DFT results

HSE06 hybrid DFT run on wurtzite ZnO (P63mc), Cu on Zn's site next to Na on Zn's site, charge 0, spin 1, about Cs symmetry, nucleus: Zn with 4 O at 1.95 to 2.04 Å, 3.23 Å from the atom with the most spin, mean of 2 alike (remark: the isotropic part lacks core polarization) finished: isotropic ⁶⁷Zn hyperfine coupling a = -3.47 MHz, axial ⁶⁷Zn hyperfine coupling b (A∥ = a + 2b) = -0.50 MHz